Computed values

## Pd<sub>4</sub>Ni<sub>2</sub>SnGe<sub>2</sub> [Pm]
MACE-MPA-0 (machine-learned potential) results
remark: doubtful: the cell and its end members may not have kept one structure
energy of mixing from Pd4Ni2Ge3 and Pd4Ni2Sn3 in the Amm2 structure: -10.77 meV/atom